* clean platinum (111) surface, HfCl4 adsorbed on a full inhibitor layer of acetic acid (bound by AcOH → C2H3O2* + ½ H2; 7.2 per nm²), less one molecule per cell,, 1.67 nm² of surface per supercell: transition-state theory on optB88-vdW//r2SCAN+rVV10 (remark: not checked against measurements; with estimated vibrations) Arrhenius activation energy of molecular desorption (250 °C) 1.01 eV, log10 of the rate constant of molecular desorption in s⁻¹ (150 °C) 5.2, log10 of the rate constant of molecular desorption in s⁻¹ (250 °C) 7.5, log10 of the rate constant of molecular desorption in s⁻¹ (350 °C) 9.0
* amorphous sp²-BN, one NH3 molecule, diffusion bottleneck of a single cell, in an B8N8 ring, centered 2.24 Å from the closest atom of the guest-free glass, closest contact d(H–N) = 2.07 Å: r2SCAN+rVV10 (remark: not checked against measurements; the glass is a bond-switching model; for the intact gas, which may also react with the glass; a lower path may be missing) barrier to permeation (highest point of the easiest path through the glass, relative to the free gas) 1.40 eV, barrier to diffusion (highest point of the easiest path through the glass, relative to the lowest site) 2.66 eV, zero-point correction to the barrier to permeation 0.14 eV